amorphous InGaZnO<sub>4</sub> with a surface OH density of 6.9 nm⁻², surface O atom (bonded to Zn and 2 Ga, and to Hf of the adsorbate; 0.6 Å below the adsorbate-free surface's top heavy atom) beside the adsorbed product of the step O-H* + O-Hf(NEtMe)3* → (O)2Hf(NEtMe)2* + HNEtMe (earlier: Hf(NEtMe)4 binds at O-H and loses NEtMe as HNEtMe), coverage 0.86 × 10¹⁴ cm⁻²
functional: r2SCAN+rVV10
remark: one small patch, and a learned potential made the glass; the surface is metastable, as it has a lower form; the product may have lower forms
bond length O-Zn: 1.94 Å
shortest bond length O-Ga: 1.98 Å
longest bond length O-Ga: 2.09 Å
bond length O-Hf (to the adsorbate): 2.27 Å